First-principles data

DFT-r2SCAN predicts that Mg2Te2O7 [Cm, No. 8] (T = 600 K) has a frequency at 50% cumulative lattice thermal conductivity for 100 nm grains of 66 1/cm and a frequency at 90% cumulative lattice thermal conductivity for 100 nm grains of 348 1/cm.

DFT-r2SCAN gives SrCaGe [Pnma] (at 300 K) a frequency at 50% cumulative lattice thermal conductivity for 100 nm grains of 54 1/cm and a frequency at 90% cumulative lattice thermal conductivity for 100 nm grains of 114 1/cm.